Computed values

formula  space group  theory  energy of formation [eV per atom]
Pb2AlO2(AsO4)  Pmn21  DFT (r2SCAN)  -1.82
LiNiPO4  Cmcm, orthorhombic  r2SCAN+U  -2.26
CaTaO3  Pnma, orthorhombic  DFT (r2SCAN)  -3.08
Rh2PdSn  Fm-3m, cubic  DFT (PBEsol)  -0.27